DFT results

Compound  Symmetry  Case  Method  Remark  Result
Mo₄Se₅Te₃  P3m1, no. 156  -  r²SCAN+D3(BJ)  -  volume per atom 22 Å³/atom
SOCl2  P21/c  at 1 GPa  rev-vdW-DF2  doubtful  m_e* 2.21 mₑ